At the r²SCAN level, a Ga atom (bonded to 4 O; 2.46 Å from the defect) at interstitial H (charge +1; as a hydroxyl; nearest metals Ga at 2.5 Å, In at 2.7 Å, Ga at 2.8 Å, In at 3.1 Å and Ga at 3.2 Å) in amorphous indium gallium zinc oxide with an atomic ratio of In:Ga:Zn = 1:4:1 (remark: such values missed their lab check; a learned potential made the glass) shows a C_Q(⁷¹Ga) of -10.5 MHz and a η (EFG) of 0.81. According to HSE06 on r²SCAN geometries, a Ga atom (bonded to 4 O; 2.95 Å from the defect) at an O vacancy holding one H (charge +1; as H on metal; the missing O was bonded to 2 Ga and 1 Zn; nearest metals Ga at 1.7 Å, Zn at 1.9 Å, Ga at 2.1 Å, Ga at 2.9 Å and In at 3.5 Å) in amorphous indium gallium zinc oxide with an atomic ratio of In:Ga:Zn = 1:3:2 (remark: such values missed their lab check; a learned potential made the glass) has a C_Q(⁷¹Ga) of 11.0 MHz.